Calculations on Ni15 Sb4 Sn1 [No. 123] with r²SCAN yield an electron occupation of the 5s subshell per antimony atom of 1.6, a barycentre of the filled part of the Sb 5s band referenced to the Fermi energy of -11.13 eV, an electron occupation of the 5p subshell per antimony atom of 3.5 and a barycentre of the filled part of the Sb 5p band referenced to the Fermi energy of -5.52 eV.